First-principles data

Task: estimate the r2SCAN+rVV10//rev-vdW-DF2 result for dissociation of adsorbed AlH2Br into adsorbed AlHBr and an adsorbed H atom on Al-terminated γ-TiAl(110) (remark: this method puts whole depositions too far uphill; a bond is so stretched that an adsorbate may be little more than its pieces; the slab's lower magnetic state isn't used).
Answer: reaction energy with each species adsorbed separately -0.32 eV